At the rev-vdW-DF2 level, CH3O adsorbed on Ru(10-15) precovered with 1.2 dmpd per nm² (1.69 nm² cell, dmpd: 2,4-dimethylpentadienyl) shows a shortest bond from adsorbate O to surface Ru of 2.05 Å, a longest C-H bond length within the adsorbate of 1.11 Å and a C-O bond length within the adsorbate of 1.43 Å.